First-principles data

compound & system & functional & remark & principal HFCC A(⁷³Ge), smallest in magnitude [MHz] & intermediate-magnitude principal value of the ⁷³Ge hyperfine tensor [MHz] & largest-magnitude principal value of the ⁷³Ge hyperfine tensor [MHz] \\
\hline
zinc-blende GeSi & V_Si, an ordered alloy, charge +1, spin 1/2, about C3v symmetry, nucleus: Ge with 3 Si at 2.40 to 2.42 Å, 3.78 Å from the atom with the most spin, mean of 3 alike & HSE & sensitive to the k-mesh; rough, as it's sensitive to the k-mesh; the isotropic part lacks core polarization & -19.4 & -19.9 & -25.6 \\